Computed values

AM05 run on CsIF6 in R-3m, rhombohedral finished: stiffness matrix element C11 = 15.96 GPa, stiffness matrix element C12 = 6.80 GPa, stiffness matrix element C13 = 5.58 GPa, stiffness matrix element C33 = 15.78 GPa, stiffness matrix element C44 = 1.72 GPa
PET-OMat-S (machine-learned potential) run on Sr4PdAg3 in R-3m, rhombohedral finished: stiffness matrix element C44 = 13.68 GPa, Voigt-Reuss-Hill Poisson ratio ν_VRH = 0.311, isotropic aggregate VP = 3.036 km s⁻¹, vt (polycrystal) = 1.590 km s⁻¹, elastic Debye temperature θD = 171.6 K